Calculated properties

Mo2SSe3, sheet / Stillinger-Weber (force field) / lowest optical phonon frequency at Γ (imaginary shown as negative): 124.0 1/cm
ordered NaTa0.5Nb0.5O3 [P4/mmm], -3% (001) biaxial strain / PBE0@PBE / computed VBM–CBM gap: 4.38 eV